DFT results

We ran rev-vdW-DF2 on SrGe2I6 [C2/m] (+2% biaxial strain in the (001) plane, other dimensions held) (remark: doubtful) and found that its hole effective mass m_h* harmonically averaged over directions is 0.918 m_0.

When CSe₂ (carbon diselenide) [Pbcn, #60] is calculated with TASK (remark: doubtful), the hole effective mass m_h* harmonically averaged over directions is 1.206 m_0.

When Au4Sc4TeSe7 [Pm] (on the lattice of Au4In4TeSe7) is calculated with r²SCAN (remark: doubtful: a control may not isolate what it is meant to, or may not be quite as described), the hole effective mass m_h* harmonically averaged over directions is 0.780 m_0.

We ran r²SCAN on Cd3WN4 [I-42m] (remark: doubtful) and found that its hole effective mass m_h* harmonically averaged over directions is 0.885 m_0.

We ran GGA-PBEsol on NaCaSbCl₆ [P312, #149] and found that its hole effective mass m_h* harmonically averaged over directions is 1.566 m_0.

We ran revTPSS on CO2 [P42/mnm] (at 1.5 GPa) (remark: doubtful) and found that its hole effective mass m_h* harmonically averaged over directions is 2.833 m_0.

We ran LDA on KSnAs [P63mc] (+1% biaxial strain in the (10-10) plane) and found that its hole effective mass m_h* harmonically averaged over directions is 0.273 m_0, its energy relative to the unstrained structure is 1.116 meV per atom and its average in-plane stress (σ_xx + σ_yy)/2 (tensile > 0) is 0.599 GPa.

When Zn₃SSe₂ [P3m1, #156] is calculated with TM, the hole effective mass m_h* harmonically averaged over directions is 0.372 m_0.

We ran MVS on pyrochlore calcium pyrotantalate (uniaxial strain ∥ [110]: -0.5%) and found that its hole effective mass m_h* harmonically averaged over directions is 1.706 m_0.

When Cd8SeTe7 [Pmm2] (on the lattice of Hg8SeTe7) is calculated with r²SCAN, the hole effective mass m_h* harmonically averaged over directions is 0.239 m_0.

We ran rev-vdW-DF2 on Ta2NbSbO10 [Pm] (+4.5% biaxial strain in the (010) plane, other dimensions held) (remark: doubtful) and found that its hole effective mass m_h* harmonically averaged over directions is 5.436 m_0.

We ran rVV10 on C₆H₄N₂O [P2₁/c, #14] (P = 1 GPa) (remark: doubtful) and found that its hole effective mass m_h* harmonically averaged over directions is 4.508 m_0.

When O [C2/m] (at 1.5 GPa) is calculated with PBEsol+D3(BJ) (remark: doubtful), the hole effective mass m_h* harmonically averaged over directions is 1.570 m_0.

When TeO₂ (tellurium dioxide) [C2/c, #15] ([100]–[010] shear strain: +1.5%) is calculated with rev-vdW-DF2, the hole effective mass m_h* harmonically averaged over directions is 1.047 m_0, the energy relative to the unstrained structure is 0.269 meV per atom and the shear stress τ is 0.286 GPa.

We ran GLLB-SC on NaInHfF₆ [P312, #149] (biaxially strained by +3% in the (101̄0) plane) (remark: doubtful) and found that its hole effective mass m_h* harmonically averaged over directions is 2.741 m_0.

We ran LDA on BaSrS₂O₈ [P3̄m1, #164] (remark: doubtful) and found that its hole effective mass m_h* harmonically averaged over directions is 2.250 m_0.